DFT results

SiGe5N8 (space group Pm), +1.5% biaxial strain in the (001) plane by vdW-DF2 (remark: doubtful) => hole mass (harmonic mean over directions) 1.562 m_e
monoclinic Li2CuTeS3I (space group No. 8), (010)-plane biaxial strain: -1% by GLLB-SC => hole mass (harmonic mean over directions) 0.642 m_e
tetragonal YAlN2 (space group No. 141) by WC => hole mass (harmonic mean over directions) 0.425 m_e
antimony triiodide, 2D sheet by DFT-LDA => hole mass (harmonic mean over directions) 1.092 m_e
trigonal W2S3Se (space group No. 156), uniaxial strain ∥ [11-20]: +3%, transverse dimensions constant by GLLB-SC => hole mass (harmonic mean over directions) 0.669 m_e
Sb2O2ClBr, sheet by GGA-PBEsol (remark: doubtful) => hole mass (harmonic mean over directions) 0.672 m_e
monoclinic hafnium titanate (space group No. 7), +1.5% [001] uniaxial strain by GGA-PBEsol => hole mass (harmonic mean over directions) 1.122 m_e, energy relative to the unstrained cell 2.235 meV/atom, uniaxial stress, positive in tension 4.791 GPa
γ-bismuth pyrostannate, (001)-plane biaxial strain: +1.5% by GGA-PBEsol => hole mass (harmonic mean over directions) 2.771 m_e, energy relative to the unstrained cell 5.090 meV/atom, mean in-plane stress, positive in tension 4.168 GPa